Pt$_{5}$Lu$_{3}$ (P$\bar{6}$2m, No. 189) by r2SCAN → magnetic moment per atom 0.00 μB per atom
paramontroseite VO$_{2}$ (Pnma, No. 62) by HSE06 → magnetic moment per atom 0.33 μB per atom
In$_{3}$La$_{7}$ (Immm, No. 71) by r2SCAN+rVV10 → magnetic moment per atom 0.00 μB per atom
Mg$_{8}$Ge$_{7}$CAs$_{12}$P$_{4}$ (P1, No. 1) by r2SCANh → magnetic moment per atom 0.00 μB per atom
PdBi$_{2}$O$_{4}$ (P4/ncc, No. 130) by r2SCAN → magnetic moment per atom 0.00 μB per atom
Bi$_{8}$Ga$_{15}$CrP$_{8}$ (C2, No. 5) by r2SCAN+rVV10 (remark: the magnetic order is undecided) → magnetic moment per atom 0.09 μB per atom
CoSc$_{4}$As (Pnma, No. 62) by r2SCAN (remark: the magnetic order is undecided) → magnetic moment per atom 0.19 μB per atom
AlAsO4 (P3121) by r2SCAN → magnetic moment per atom 0.00 μB per atom
Ca4S3 (R-3m) by vdW-DF3-opt2 → magnetic moment per atom 0.00 μB per atom
Y3Cu4Si4 (Immm) by r2SCAN → magnetic moment per atom 0.00 μB per atom
Hf2V3Co (P63/mmc) by r2SCAN → magnetic moment per atom 0.04 μB per atom
Zr$_{7}$GeO$_{16}$ (P1, No. 1) by r2SCAN → magnetic moment per atom 0.00 μB per atom
phenacite-type MoLi$_{2}$O$_{4}$ by r2SCAN → magnetic moment per atom 0.00 μB per atom
Sr$_{16}$Ge$_{15}$MoO$_{48}$ (Fm$\bar{3}$m, No. 225) by r2SCANh (remark: the magnetic order is undecided) → magnetic moment per atom 0.03 μB per atom
Nb$_{2}$Ti (C2/m, No. 12) by r2SCAN → magnetic moment per atom 0.00 μB per atom
cubic pyrochlore Nb$_{2}$Cd$_{2}$O$_{7}$ by r2SCAN+rVV10 → magnetic moment per atom 0.00 μB per atom
Rh$_{3}$Mg$_{2}$Y (P$\bar{3}$m1, No. 164) by r2SCAN → magnetic moment per atom 0.00 μB per atom
Pt$_{8}$Nb (I4/mmm, No. 139) by r2SCAN → magnetic moment per atom 0.00 μB per atom
InPd$_{2}$Ba (Pmmn, No. 59) by r2SCAN → magnetic moment per atom 0.00 μB per atom
NbCuO$_{3}$ (C2/m, No. 12) by r2SCAN → magnetic moment per atom 0.00 μB per atom
BaRbPO$_{4}$ (Pnma, No. 62) by r2SCAN+rVV10 → magnetic moment per atom 0.00 μB per atom
Ca$_{2}$Ge$_{7}$O$_{16}$ (P$\bar{4}$b2, No. 117) by HSE06 → magnetic moment per atom 0.00 μB per atom
Au$_{5}$Ag$_{3}$ (Cmmm, No. 65) by r2SCAN+rVV10 → magnetic moment per atom 0.00 μB per atom
NbVC (P3m1) by r2SCAN → magnetic moment per atom 0.00 μB per atom